Calculated properties

With hybrid DFT (HSE06), we obtain for a lithium atom occupying an aluminum lattice site adjacent to a zinc atom occupying an aluminum lattice site in AlN (aluminum nitride) (charge -1, spin 1, about Cs symmetry, nucleus: N with 3 Al at 1.85 to 1.86 Å and 1 Zn at 2.04 Å, 5.19 Å from the atom with the most spin) a ¹⁴N A-tensor eigenvalue of smallest magnitude of 1.44 MHz, a ¹⁴N principal hyperfine coupling constant (middle by magnitude) of 1.48 MHz, a largest-magnitude principal component of the nitrogen-14 hyperfine interaction of 8.13 MHz and a core contribution to A$_{iso}$(¹⁴N) of -2.14 MHz.
Calculations on an iron atom occupying a gallium lattice site adjacent to a sulfur atom occupying a nitrogen lattice site in GaN (gallium(III) nitride) (charge +1, spin 5/2, about C3v symmetry, nucleus: N with 1 Fe at 1.93 Å and 3 Ga at 1.94 to 1.96 Å, 1.93 Å from the atom with the most spin, mean of 3 alike) with hybrid DFT (HSE06) yield a ¹⁴N A-tensor eigenvalue of smallest magnitude of 3.03 MHz, a ¹⁴N principal hyperfine coupling constant (middle by magnitude) of 3.26 MHz, a largest-magnitude principal component of the nitrogen-14 hyperfine interaction of 5.81 MHz and a core contribution to A$_{iso}$(¹⁴N) of -1.75 MHz.
With hybrid DFT (HSE06), we obtain for C on N's site next to a vacancy of N in BN [F-43m] (charge +1, spin 1/2, about Cs symmetry, nucleus: N with 4 B at 1.56 to 1.57 Å, 6.64 Å from the atom with the most spin) a ¹⁴N A-tensor eigenvalue of smallest magnitude of 1.60 MHz, a ¹⁴N principal hyperfine coupling constant (middle by magnitude) of 1.64 MHz, a largest-magnitude principal component of the nitrogen-14 hyperfine interaction of 2.55 MHz and a core contribution to A$_{iso}$(¹⁴N) of -0.23 MHz.